| Crystal | Space group | Theory | Result |
|---|---|---|---|
| La2CoPtN | P4/mmm | r2SCAN meta-GGA | Co NQCC (absolute value) 90.1 MHz; highest NQR transition frequency for Co 19.3 MHz; nitrogen electric field gradient (Vzz) 0.43 ×10²¹ V/m²; electric field gradient asymmetry η at the nitrogen nucleus 0.07; N NQCC (absolute value) 0.214 MHz; highest NQR transition frequency for N 0.164 MHz |
| orthorhombic RuFe3 | Pmmn | r2SCAN meta-GGA | density 8.94 g/cm³ |
| tetragonal GaAu4La5 | P4/mmm | r2SCAN meta-GGA | modulus of rigidity 20.9 GPa; E-modulus 56.8 GPa; Poisson's ratio 0.36; density 9.60 g/cm³; modulus of hydrostatic compression 67.9 GPa; universal elastic anisotropy index 0.06 |
| monoclinic Pu2LiKCl8 | P2/m | r2SCAN+rVV10 | formation energy relative to the convex hull 94 meV per atom; cohesive energy (E_coh) 4.04 eV atom⁻¹; density 3.95 g/cm³; ΔHf (incl. SOC) -2.319 eV atom⁻¹ |
| tetragonal PdTi2ZrO | I4/mcm | r2SCAN meta-GGA | V/N 14.7 Å^3/atom |
| tetragonal NpCa2LiN4 | I4/mmm | r2SCAN meta-GGA | nearest-neighbour bond length d(Np–N) 1.93 Å; nearest-neighbour bond length d(Li–N) 2.29 Å; nearest-neighbour bond length d(Ca–N) 2.38 Å |
| monoclinic SrYbCN2Cl2 | Cm | r2SCAN meta-GGA | calculated Eg 0.94 eV |
| orthorhombic Zn5Pt5Sr2 | Pmmm | r2SCAN meta-GGA | nearest-neighbour bond length d(Pt–Zn) 2.56 Å; closest Pt–Pt contact distance 2.73 Å; nearest-neighbour bond length d(Sr–Pt) 3.07 Å |
| orthorhombic Al6Cu6La | Immm | r2SCAN meta-GGA | Re(ε) at 633 nm 0.75; imaginary part of the relative permittivity at 633 nm 25 |
| orthorhombic SnIn2Au4Sb | Fmmm | r2SCAN meta-GGA | N(EF) with SOC 0.39 per eV per atom |
| rhombohedral Zr3Hf3ScN8 | R-3m | r2SCAN meta-GGA | nearest-neighbour bond length d(Sc–N) 2.18 Å; nearest-neighbour bond length d(Hf–N) 2.24 Å; nearest-neighbour bond length d(Zr–N) 2.27 Å |
| rhombohedral Ga12Pd6Ca | R-3m | r2SCAN meta-GGA | ρλ product along the least favorable axis 36.7 ×10⁻¹⁶ Ω m² |
| triclinic VW3P6O24 | P1 | r2SCAN+U | nearest-neighbour bond length d(P–O) 1.48 Å; nearest-neighbour bond length d(W–O) 1.88 Å; nearest-neighbour bond length d(V–O) 1.97 Å |
| rhombohedral MnFe3Sn2P6O24 | R3 | r2SCAN+U | bulk modulus 136 GPa |
| MgAu5Sb | P4/mmm | HSE06 hybrid DFT | calculated Eg 0.00 eV |
| trigonal AlAgLi | P3m1 | r2SCAN meta-GGA | Re(ε) at 633 nm -0.63; imaginary part of the relative permittivity at 633 nm 19 |
| tetragonal Rh4Mg4Ca5 | I4/m | r2SCAN meta-GGA | Re(ε) at 633 nm -6.1; imaginary part of the relative permittivity at 633 nm 17 |
| orthorhombic VOI | Pmmn | r2SCAN+U+rVV10 | vanadium electric field gradient (Vzz) 6.00 ×10²¹ V/m²; electric field gradient asymmetry η at the vanadium nucleus 0.65; V NQCC (absolute value) 7.55 MHz; highest NQR transition frequency for V 1.55 MHz; oxygen electric field gradient (Vzz) 1.59 ×10²¹ V/m²; electric field gradient asymmetry η at the oxygen nucleus 0.59 |
| La2RhCu2 | C2/m | r2SCAN meta-GGA | unscreened Drude plasma energy 2.78 eV; minimum Drude plasma frequency over polarization directions 2.39 eV; lowest plasmon energy 10.99 eV; quasi-static Q_LSPR (−ε1/ε2) at 633 nm 0.04; fraction of incident sunlight absorbed by an opaque specimen 43 %; luminous transmittance T_lum for a 10 nm thin film 26 % |
| TiWMoCr | F-43m | r2SCAN meta-GGA | size of the spin moment per chromium atom with spin-orbit interaction included 1.76 μ_B |
| hexagonal Pd6Ca2Si3 | P-62m | r2SCAN meta-GGA | V/N 17.6 Å^3/atom |
| cubic RhOsSc2 | Fm-3m | r2SCAN meta-GGA | unscreened Drude plasma energy 6.78 eV; lowest plasmon energy 11.48 eV; quasi-static Q_LSPR (−ε1/ε2) at 633 nm 0.52; fraction of incident sunlight absorbed by an opaque specimen 41 %; luminous transmittance T_lum for a 10 nm thin film 44 %; ⟨ε2^inter⟩ (800–2500 nm) 14 |
| tetragonal Ni6SbTe2 | I4mm | r2SCAN meta-GGA | antimony electric field gradient (Vzz) -2.34 ×10²¹ V/m²; electric field gradient asymmetry η at the antimony nucleus 0.00; Sb NQCC (absolute value) 30.8 MHz; highest NQR transition frequency for Sb 9.23 MHz |
| cubic Nb2F5 | Im-3m | r2SCAN meta-GGA | niobium electric field gradient (Vzz) -13.6 ×10²¹ V/m²; electric field gradient asymmetry η at the niobium nucleus 0.00; Nb NQCC (absolute value) 105 MHz; highest NQR transition frequency for Nb 17.5 MHz |
| Co(IO3)2 | P21 | r2SCAN meta-GGA | effective hole mass along a direction tilted 2° from the normal to the b–c plane 8.2 m_0; hole mass 2° off the c-axis 25 m_0; hole effective mass along [010] 25 m_0 |
| hexagonal Ag6La2Sr | P6/mmm | r2SCAN meta-GGA | avg. Bader charge (Sr) 1.37 e; avg. Bader charge (La) 1.49 e; avg. Bader charge (Ag) -0.73 e |
| LaCoSi | P4/nmm | r2SCAN+rVV10 | calculated Eg 0.00 eV |
| monoclinic Sc2Ba2O5 | C2/c | r2SCAN meta-GGA | VB1–VB2 splitting 0.03 eV |
| tetragonal AlCuLaGe2 | I-4m2 | r2SCAN meta-GGA | unscreened Drude plasma energy 4.66 eV; minimum Drude plasma frequency over polarization directions 3.82 eV; lowest plasmon energy 14.44 eV; fraction of incident sunlight absorbed by an opaque specimen 42 %; luminous transmittance T_lum for a 10 nm thin film 22 %; spectral width of the indefinite-permittivity range 0.00 eV |
| hexagonal GaPtMn | P6_3/mmc | r2SCAN meta-GGA | 450 nm reflectance 46 %; 550 nm reflectance 52 %; 633 nm reflectance 51 %; 650 nm reflectance 52 % |
| monoclinic ZrCe2Na3Se6 | C2/m | r2SCAN+rVV10 | electron m* at 6° relative to [10−1] 0.59 m_0; electron effective mass along b 0.90 m_0; electron m* at 6° relative to [101] 0.96 m_0 |
| tetragonal RuMg3Er2 | P4/mmm | r2SCAN meta-GGA | 450 nm reflectance 65 %; 550 nm reflectance 66 %; 633 nm reflectance 68 %; 650 nm reflectance 68 % |